Task: estimate the r²SCAN+rVV10 result for a surface Hf atom (bonded to 6 O, and to O of the adsorbate; 1.6 Å below the adsorbate-free surface's top heavy atom) beside the adsorbed product of the step O-H* + O-Ga(OH)2* → (O)2Ga(OH)* + H2O (earlier: GaMe3 binds at O-H and loses Me as CH4, then H2O replaces the grafted group's Me with OH, releasing CH4 (twice)) on hydroxylated monoclinic HfO2(-111), with 2.3 terminal OH and 2.3 bridging OH per nm² (coverage 0.76 per nm²) (remark: the product may have lower forms).
Answer: minimum Hf–O bond length 2.02 angstrom, largest bond length d(Hf–O) 2.29 angstrom and Hf–O(ads) bond length 2.33 angstrom

Task: estimate the r²SCAN+rVV10 result for one N2 molecule in HfAl₂O₅ glass (one amorphous cell, at the diffusion path's bottleneck, nearest atom 1.89 Å from its center in the gas-free matrix, minimum penetrant–matrix distance N–O 2.03 Å) (remark: not checked against measurements; a learned potential made the glass; for the intact gas, which may also react with the glass; the gas reacts beyond the saddle; the gas is partly an ion, which semilocal DFT favours; a lower path may be missing).
Answer: percolation barrier for permeation through the glass, measured from the free gas 5.42 eV, ETS − E_min for diffusion (TS: highest point of the easiest path through the glass, min: lowest-energy site) 4.77 eV and change in the permeation barrier due to zero-point motion 0.10 eV

Task: estimate the ωB97M-V/SMD//B3LYP-D4 result for the second transition state in the aqueous cleavage of the Si-O bond of Si(OSiH3)2(O⁻)-OSiH3 (a cluster model of SiO2 in an alkali) by H3PO4 (3 further explicit waters, etchant at 1 mol/L, associative path; at this point: Si-O breaks and H transfer).
Answer: Wiberg bond order (WBO) of the silicon–oxygen bond to the leaving group 0.23, IAO partial charge of the central Si 1.89 e and IAO-derived partial atomic charge on the O being displaced -0.86 e

Task: estimate the PW6B95-D3(BJ)//ωB97X-D3(BJ) result for gas-phase ligand exchange between SiH₃OCH₃ and BH₃ to form SiH₄ and BH₂OCH₃ (remark: not checked against measurements).
Answer: activation enthalpy at 298 K relative to the separated reactants on the singlet surface -18.4 kJ/mol

Q: What does optB86b-vdW on r²SCAN geometries give for the point defect Auᵢ in B₂Nb [P6/mmm] (remark: not checked against measurements; it pushes an atom of B off its site)?
A: The heat of solution of Au from bulk gold is 8.83 eV.

Task: estimate the r2SCAN meta-GGA result for an ordered alloy with Pd on 1 of 16 W sites in W [Im-3m] (neutral W₁₅Pd supercell, space group Pm-3m) (remark: good to about 1 Å³).
Answer: volume difference from the pure host crystal per palladium atom -0.5 Å^3

Q: What does DD-r²SCAN give for the point defect P_{S} in cubic SZn (overall spin moment 0 μB when the defect charge is +1, 1 μB when it is 0) (remark: a lower electronic state was found; one vibration describes it poorly; from an extrapolated curve; such barriers missed their lab check, and real ones can be far lower)?
A: The classical electron capture barrier at charge +1 from the configuration coordinate diagram is 0.06 eV.

Q: What does LC-ωPBE-D3(BJ)/SMD//B3LYP-D4 give for the aqueous cleavage of the Si-O bond of Si(OH)3-OTi(OH)3 (a cluster model of a silicate of Ti) by HF (3 further explicit waters, etchant at 1 mol/L, associative path) (remark: this method missed its lab check; the change with temperature is unreliable; the metal has fewer neighbors than in many solids, so may react far more easily than its film; the metal may hold too few waters; forms with a further bridge, which can be much lower, were left out)?
A: The log10 of the Eyring rate constant per bond (s⁻¹) at 80 °C and 1 M etchant is 5.6.